Crystal  Space group  Theory  Film's extinction coefficient k at 365 nm  Film's refractive index n at 365 nm
CoRu3Ga4  Im-3m  r2SCAN, with independent particles  2.06  2.52
LaInSn3Se5  R3m  r2SCAN with the gap of HSE06, with independent particles  2.97  3.19
AgSi2As3  Imm2  r2SCAN, with independent particles  2.82  3.66
LiBaSb  P6_3/mmc  r2SCAN with the gap of HSE06, with independent particles  1.55  2.40
LuHf3NiIr3Bi4  R3m  r2SCAN with the gap of HSE06, with independent particles  2.18  3.89
LaRuIrB2  F222  r2SCAN, with independent particles  2.49  2.96
W8CuAl5  P4/mmm  r2SCAN, with independent particles  2.72  3.56
HgCdAs2P2  C222_1  r2SCAN+rVV10 with the gap of HSE06, with independent particles  2.41  3.72
TiNiGe half-Heusler  -  r2SCAN with the gap of HSE06, with independent particles  2.84  3.47
RhMoO4  Cmmm  r2SCAN+U, with independent particles  1.30  2.61
Ni2Rh3O8  R-3m  r2SCAN+U, with independent particles  0.65  2.99
TiNb2O3  P4/mmm  r2SCAN+U, with independent particles  2.19  1.97